Computed values

* Mg/Hf co-substituted AlN in the layered hexagonal phase, kept flat, with cation-site fractions of 16.7% and 16.7%, respectively, epitaxially strained to the (0001) plane of the wurtzite phase at 0% biaxial strain, single Al32Mg8Hf8N48 SQS: DFT-LDA (remark: not checked against measurements) total energy difference with respect to the wurtzite-phase film 220.5 meV per formula unit
* Zn/Si co-substituted GaN in the layered hexagonal phase, kept flat, with cation-site fractions of 16.7% and 16.7%, respectively, epitaxially strained to the (0001) plane of the wurtzite phase at -2% biaxial strain, single Ga32Zn8Si8N48 SQS: GGA-PBEsol (remark: not checked against measurements) total energy difference with respect to the wurtzite-phase film 604.6 meV per formula unit